Calculations on C on O's site next to interstitial H in α-Al2O3 (space group R-3c) (net spin 0 μB at charge +1 and 1 μB at charge 0) with DFT (r2SCAN) (remark: a lower electronic state was found; one vibration describes it poorly; such barriers missed their lab check, and real ones can be far lower) yield a classical hole capture barrier at charge 0 from the configuration coordinate diagram of 0.00 eV.
With hybrid DFT (HSE06), we obtain for Rh incorporated on the Ga sublattice in monoclinic Ga2O3 (6-coordinate Ga site, mean Ga–O bond length 2.00 Å, spin-only moments 2 μB (charge +2) and 1 μB (charge +1)) (remark: the host also self-traps holes; such barriers missed their lab check, and real ones can be far lower) a classical hole capture barrier at charge +1 from the configuration coordinate diagram of 0.05 eV and a Marcus barrier height for hole trapping at the defect with charge +1 of 0.05 eV.
With DFT (r2SCAN), we obtain for Au incorporated on the Al sublattice in AlN (total spin moment of 3 μB in the +1 charge state and 2 μB in the 0 charge state) (remark: such barriers missed their lab check, and real ones can be far lower) a classical hole capture barrier at charge 0 from the configuration coordinate diagram of 0.04 eV and a Marcus barrier height for hole trapping at the defect with charge 0 of 0.04 eV.
With DD-r2SCAN, we obtain for vanadium (V, which isn't a vacancy) on La's site in hexagonal La2O3 (space group P-3m1) (net spin 1 μB at charge +3 and 0 μB at charge +2) (remark: the host also self-traps holes; such barriers missed their lab check, and real ones can be far lower) a classical hole capture barrier at charge +2 from the configuration coordinate diagram of 0.00 eV and a Marcus barrier height for hole trapping at the defect with charge +2 of 0.00 eV.
Calculations on a H interstitial complexed with Ta incorporated on the Hf sublattice in HfZrO4 (space group Pc) (net magnetization 0 μB (q = 0), 1 μB (q = -1), metastable geometry for q = -1) with DD-r2SCAN (remark: from an extrapolated curve; such barriers missed their lab check, and real ones can be far lower) yield a classical electron-capture energy barrier from the crossing of the configuration-coordinate curves, initial charge 0 of 0.03 eV.
Calculations on Nb on Cd's site in zinc-blende CdTe (space group F-43m) (net spin 1 μB at charge +2 and 2 μB at charge +1) with hybrid DFT (HSE06) (remark: such barriers missed their lab check, and real ones can be far lower) yield a classical electron-capture energy barrier from the crossing of the configuration-coordinate curves, initial charge +2 of 1.15 eV, a Marcus-theory energy barrier to electron capture, initial charge +2 of 1.21 eV, a classical hole capture barrier at charge +1 from the configuration coordinate diagram of 0.02 eV and a Marcus barrier height for hole trapping at the defect with charge +1 of 0.02 eV.
Calculations on Mg incorporated on the Ti sublattice in anatase (TiO2) (total spin moment of 1 μB in the +1 charge state and 0 μB in the 0 charge state) with DFT (r2SCAN) (remark: the same atoms are lower as another defect; the host also self-traps holes; from an extrapolated curve; such barriers missed their lab check, and real ones can be far lower) yield a classical hole capture barrier at charge 0 from the configuration coordinate diagram of 0.17 eV and a Marcus barrier height for hole trapping at the defect with charge 0 of 0.20 eV.
With DFT (r2SCAN), we obtain for Zn incorporated on the Y sublattice in C-type Y2O3 (6-coordinate Y site, mean Y–O bond length 2.28 Å, spin-only moments 1 μB (charge 0) and 0 μB (charge -1)) (remark: the same atoms are lower as another defect; such barriers missed their lab check, and real ones can be far lower) a classical electron-capture energy barrier from the crossing of the configuration-coordinate curves, initial charge 0 of 2.38 eV.
Calculations on a Ga vacancy in GaN (net magnetization 0 μB (q = +1), 1 μB (q = 0), metastable geometry for q = 0) with hybrid DFT (HSE06) (remark: the spin is unsure; may be a broken-symmetry spin state; the carrier's state changes on the way, so the curve is extrapolated; the carrier changes its orbital on the way; from an extrapolated curve; such barriers missed their lab check, and real ones can be far lower) yield a classical electron-capture energy barrier from the crossing of the configuration-coordinate curves, initial charge +1 of 2.22 eV.
With DD-r2SCAN, we obtain for Sn incorporated on the Si sublattice complexed with P incorporated on the Si sublattice in α-quartz SiO2 (space group P3_221) (net magnetization 1 μB (q = 0), 0 μB (q = -1), metastable geometry for q = -1) (remark: such barriers missed their lab check, and real ones can be far lower) a classical electron-capture energy barrier from the crossing of the configuration-coordinate curves, initial charge 0 of 0.60 eV and a Marcus-theory energy barrier to electron capture, initial charge 0 of 0.48 eV.
Calculations on Au on Si's site next to interstitial Si in diamond cubic Si (space group Fd-3m) (net spin 0 μB at charge +1 and 1 μB at charge 0) with DFT (r2SCAN) (remark: it has rearranged away from the named sites; one charge is never the lowest (negative U); one vibration describes it poorly; from an extrapolated curve; such barriers missed their lab check, and real ones can be far lower) yield a classical electron-capture energy barrier from the crossing of the configuration-coordinate curves, initial charge +1 of 0.00 eV and a Marcus-theory energy barrier to electron capture, initial charge +1 of 0.00 eV.
Calculations on an As vacancy complexed with Se incorporated on the As sublattice in GaAs (total spin moment of 0 μB in the 0 charge state and 1 μB in the -1 charge state) with DFT (r2SCAN) (remark: one charge is never the lowest (negative U); the same atoms are lower as another defect; it has rearranged away from the named sites; one vibration describes it poorly; such barriers missed their lab check, and real ones can be far lower) yield a classical electron-capture energy barrier from the crossing of the configuration-coordinate curves, initial charge 0 of 0.16 eV.
With hybrid DFT (HSE06), we obtain for N on O's site next to a vacancy of In in bixbyite In2O3 (space group Ia-3) (on the In site with 6 O neighbours at a mean 2.19 Å, net spin 1 μB at charge +1 and 2 μB at charge 0, in a metastable form at charge +1) (remark: one charge is never the lowest (negative U); the host also self-traps holes; from an extrapolated curve; such barriers missed their lab check, and real ones can be far lower) a classical hole capture barrier at charge 0 from the configuration coordinate diagram of 0.06 eV and a Marcus barrier height for hole trapping at the defect with charge 0 of 0.03 eV.
With HISS, we obtain for Mn incorporated on the Zr sublattice in baddeleyite (ZrO2) (total spin moment of 4 μB in the +1 charge state and 3 μB in the 0 charge state) (remark: the spin is unsure; the host also self-traps holes; such barriers missed their lab check, and real ones can be far lower) a classical hole capture barrier at charge 0 from the configuration coordinate diagram of 0.00 eV and a Marcus barrier height for hole trapping at the defect with charge 0 of 0.00 eV.
Calculations on an O vacancy in quartz-type GeO2 (total spin moment of 0 μB in the +2 charge state and 1 μB in the +1 charge state) with HISS (remark: one charge is never the lowest (negative U); one vibration describes it poorly; an unsure charge correction; the carrier changes its orbital on the way; such barriers missed their lab check, and real ones can be far lower) yield a classical hole capture barrier at charge +1 from the configuration coordinate diagram of 0.65 eV.
With HISS, we obtain for Sn incorporated on the Al sublattice in rhombohedral LaAlO3 (space group R-3c) (total spin moment of 1 μB in the 0 charge state and 0 μB in the -1 charge state) (remark: one charge is never the lowest (negative U); such barriers missed their lab check, and real ones can be far lower) a classical electron-capture energy barrier from the crossing of the configuration-coordinate curves, initial charge 0 of 0.11 eV.